DFT results

* YPt2Al (space group P63/mmc), (0001) surface: r2SCAN surface energy 1.5 J/m2
* orthorhombic CaCo2Si3 (space group Cmcm): r2SCAN+rVV10 density 4.75 g/cm³, energy above competing phases 16 meV/atom, cohesive energy 4.97 eV/atom, states at Fermi level 0.31 per eV per atom
* cubic Ca6HfO8 (space group Fm-3m): r2SCAN density 4.21 g/cm³, energy above competing phases 12 meV/atom, cohesive energy 6.13 eV/atom
* rhombohedral V5Al2C3 (space group R-3m): r2SCAN net moment 0.0 μB/atom
* monoclinic Sc8MoSi7O28 (space group Cm): r2SCAN0 energy of formation -3.4 eV/atom
* orthorhombic TlGeS2 (space group Pnma): r2SCAN net moment 0.0 μB/atom
* tetragonal Sc4CoNi2 (space group I4/mmm), (001) face: r2SCAN surface energy 1.0 J/m2
* monoclinic K2Ge2O5 (space group Cc): HSE06 net moment 0.0 μB/atom